Computed values

Q: What does PBEsol give for a sheet of Hf2Zr2Se4Te3S (+2% uniaxial strain along a shortest lattice vector)?
A: The unit cell dimension a is 7.661 angstrom, the lattice parameter b is 12.97 angstrom, the average nearest-neighbor distance ⟨dNN⟩ is 2.661 angstrom, the out-of-plane distance between the outermost atoms is 3.413 angstrom, the shortest bond length from Hf to its first coordination sphere is 2.515 angstrom and the longest Hf–neighbour distance in the first coordination sphere is 2.914 angstrom.